RhPtSi (F-43m) by r2SCAN meta-GGA → avg. Bader vol. (Rh) 16.4 Å^3, avg. Bader vol. (Pt) 19.9 Å^3, avg. Bader vol. (Si) 8.0 Å^3
HfRh$_5$As (#123) by r2SCAN meta-GGA → avg. Bader vol. (Hf) 11.7 Å^3, avg. Bader vol. (Rh) 16.3 Å^3, avg. Bader vol. (As) 13.3 Å^3
Li$_3$VO$_4$ (#62) by r2SCAN meta-GGA → avg. Bader vol. (Li) 3.1 Å^3, avg. Bader vol. (V) 7.3 Å^3, avg. Bader vol. (O) 17.3 Å^3
Sc6Ru5 (Immm) by r2SCAN meta-GGA → avg. Bader vol. (Sc) 11.2 Å^3, avg. Bader vol. (Ru) 25.5 Å^3
ZnMnGe2O6 (C2/c) by r2SCAN+U → avg. Bader vol. (Zn) 10.9 Å^3, avg. Bader vol. (Mn) 10.1 Å^3, avg. Bader vol. (Ge) 7.8 Å^3, avg. Bader vol. (O) 14.4 Å^3
Mg3Co4Si4 (I-43m) by r2SCAN meta-GGA → avg. Bader vol. (Mg) 6.4 Å^3, avg. Bader vol. (Co) 16.7 Å^3, avg. Bader vol. (Si) 18.6 Å^3
Sr3Al2Ge3 (Cmcm) by r2SCAN meta-GGA → avg. Bader vol. (Sr) 21.2 Å^3, avg. Bader vol. (Al) 13.4 Å^3, avg. Bader vol. (Ge) 38.7 Å^3
SrOs2O8 (C2/m) by r2SCAN+rVV10 → avg. Bader vol. (Sr) 17.9 Å^3, avg. Bader vol. (Os) 12.4 Å^3, avg. Bader vol. (O) 16.7 Å^3
Na$_2$Fe$_3$Cl$_8$ (#148) by r2SCAN+U → avg. Bader vol. (Na) 9.7 Å^3, avg. Bader vol. (Fe) 11.0 Å^3, avg. Bader vol. (Cl) 30.0 Å^3
CaWB$_4$ (#191) by r2SCAN meta-GGA → avg. Bader vol. (Ca) 11.7 Å^3, avg. Bader vol. (W) 12.1 Å^3, avg. Bader vol. (B) 9.0 Å^3
LaGaO$_3$ (#74) by r2SCAN meta-GGA → avg. Bader vol. (La) 17.3 Å^3, avg. Bader vol. (Ga) 6.6 Å^3, avg. Bader vol. (O) 11.7 Å^3
YAsTe (Pnma) by r2SCAN+rVV10 → avg. Bader vol. (Y) 15.5 Å^3, avg. Bader vol. (As) 24.8 Å^3, avg. Bader vol. (Te) 35.0 Å^3
Cr3Si-type Nb$_3$Al by r2SCAN meta-GGA → avg. Bader vol. (Nb) 18.1 Å^3, avg. Bader vol. (Al) 15.5 Å^3
Rb$_2$PoAt$_6$ (#87) by r2SCAN+rVV10 → avg. Bader vol. (Rb) 32.2 Å^3, avg. Bader vol. (Po) 26.8 Å^3, avg. Bader vol. (At) 54.8 Å^3
Ca6Au2Sn7 (C2/m) by r2SCAN meta-GGA → avg. Bader vol. (Ca) 15.7 Å^3, avg. Bader vol. (Au) 28.0 Å^3, avg. Bader vol. (Sn) 38.2 Å^3
ScFe4B2 (Cmmm) by r2SCAN meta-GGA → avg. Bader vol. (Sc) 9.3 Å^3, avg. Bader vol. (Fe) 11.3 Å^3, avg. Bader vol. (B) 10.4 Å^3